TiMoN2 in P-3m1, (10-10) surface, 4.9 Å film; SevenNet-l3i5 (machine-learned potential); surface energy: 1.07 J/m²
Ta5WRu4 in P4/mmm; PET-OMAD-S (machine-learned potential); volume: 15.7 Å³ per atom